Simulation summary

1. Gd(SeO3)Cl (Pnma): r2SCAN shifted to the HSE06 gap energy at which direct absorption first reaches 1 per micrometre 6.16 eV, theoretical blueshift of the absorption onset from the bandgap 0.14 eV, energy at which direct absorption first reaches 10 per micrometre 6.28 eV, direct optical absorption coefficient α at λ = 589 nm 0.00 per μm, maximum theoretical PV efficiency for a 0.5-micrometer-thick absorber (direct absorption only) 0.0 %